Calculated properties

Calculations on CdZn4Se5 in I-4m2 (-0.8% uniaxial strain along [110]) with PBE yield a volume of 24.7 Å³/atom.
Calculations on Ti₂ScKO₆ in I4̄2m with r2SCAN yield a hole mass (harmonic mean over directions) of 1.076 m_e.
With rVV10, we obtain for Ge2SbInTe5 in P3m1 (+1.2% biaxial strain in the (0001) plane) a density of states within about 0.4 eV of the Fermi level of 0.282 states/eV per atom, an energy relative to the unstrained cell of 1.608 meV/atom and a mean in-plane stress, positive in tension of 0.705 GPa.
Calculations on AlBN₂ in P3m1 with PW91 yield a mean electronic relative permittivity of 4.888.